First-principles data

[DFT (r2SCAN)] trigonal ScTi3Sn2C2 [P3m1]: mean interband ε2 from 800 to 2500 nm = 29
[DFT (r2SCAN)] ZrPdGe [P21/m]: formation energy = -0.95 eV per atom